Calculations on Au2Pd (Immm, no. 71) with r2SCAN meta-GGA yield a formation energy from the elements of -0.10 eV per atom.
With r2SCAN+rVV10, we obtain for InGeSb (Pmn21, no. 31) a formation energy from the elements of -0.05 eV per atom.
With r2SCAN+rVV10, we obtain for SnTa4As5 (R-3m, no. 166) a total magnetic moment per atom of 0.00 μB/atom.
Calculations on ZnRb5GeBr3 (P-62m, no. 189) with r2SCAN meta-GGA yield a volume per atom of 48.9 A^3/atom.
Calculations on MgAl4V3B4O16 (Pm) with r2SCAN+U yield a total magnetic moment per atom of 0.00 μB/atom.
With r2SCAN meta-GGA, we obtain for ZnSr5P4 (Pnma, no. 62) (no spin) a formation energy from the elements of -1.22 eV per atom.
Calculations on CuNaO (I4/mmm, no. 139) with HSE06 hybrid DFT yield a calculated band-gap energy of 2.68 eV.
Calculations on PdFeZr2 (Fm-3m, no. 225) with r2SCAN meta-GGA (remark: the magnetic order is undecided) yield a total magnetic moment per atom of 0.16 μB/atom.
With r2SCAN meta-GGA, we obtain for ZnGeSiO5 (Pnma) a volume per atom of 10.5 A^3/atom.
Calculations on AlFe3Mg7Ag7O3F27 (P3, no. 143) with r2SCAN+U yield a shear modulus of elasticity of 37 GPa and a Young's modulus of 98 GPa.
With r2SCAN meta-GGA, we obtain for the (11-2) surface of Zr4V3CrAs4 (Pm) a surface formation energy of 1.71 J/m².
With r2SCAN meta-GGA, we obtain for WB6 (Pmmm, no. 47) a formation energy from the elements of 0.10 eV per atom.
With r2SCAN+rVV10, we obtain for FrMoO3F (P41) a volume per atom of 17.1 A^3/atom.
With r2SCAN+rVV10, we obtain for Pd2NpSb (Cmcm, no. 63) a total magnetic moment per atom of 0.00 μB/atom.
Calculations on Co5SiP2 (P4/nmm, no. 129) with r2SCAN+rVV10 yield a formation energy from the elements of -0.42 eV per atom.
Calculations on Sr7LaTi2V6O24 (R-3m) (double counting: following, bands: r2scan, kelvin: 600) with r2SCAN+DMFT at 600 K yield a proportion of states on the magnetic ions at the poorer edge of the DMFT band gap, defined as 0 if the gap is absent or set by a broad band of 0.00 %.